Simulation summary

Compound, Space group, Functional, Result
ZnKP, "P63/mmc, hexagonal", DFT (r2SCAN), ρ_calc 3.10 g cm⁻³; energy above the convex hull of competing phases -106 meV atom⁻¹; E_coh 2.50 eV/atom
YLiP2Se6, "P-31c, trigonal", r2SCAN+D4, ρ_calc 4.11 g cm⁻³; energy above the convex hull of competing phases -41 meV atom⁻¹
SrB2OF6, C2/c, DFT-PBE, ρ_calc 3.22 g cm⁻³; E_coh 5.56 eV/atom
Zn3AuTi4, "Im-3m, cubic", DFT-PBE, ρ_calc 7.52 g cm⁻³; energy above the convex hull of competing phases 83 meV atom⁻¹; E_coh 3.64 eV/atom; electronic DOS g(E_F) 1.19 per eV per atom